First-principles data

We ran PBE on a neutral Te-on-Sb antisite (site 1 of 4) in a sheet of Sb4S3SeTe2 (20-atom cell) and found that its computed widest gap near the Fermi level is 0.311 eV and its computed gap between filled and empty levels is 0.000 eV. When a neutral missing Ta atom (site 1 of 3) in TaNbCN in Pm (24-atom supercell, elemental reference states) is calculated with RPBE (remark: doubtful: it includes the strain energy of another functional's geometry), the formation energy is 2.00 eV.